According to r2SCAN+rVV10, a surface O atom (bonded to 2 Si, and to B of the adsorbate; 1.4 Å below the adsorbate-free surface's top heavy atom) beside intact adsorbed BF3 on dried amorphous SiO2, with strained, exposed Si and 1.4 free OH per nm² (coverage 0.69 per nm²) (remark: one small patch, and a learned potential made the glass; the surface is metastable, as it has a lower form; at best metastable, as a reacted form is lower) has a shortest O–Si bond length of 1.69 Å, a longest O–Si bond length of 1.98 Å and an oxygen–boron bond distance to the adsorbate of 1.58 Å.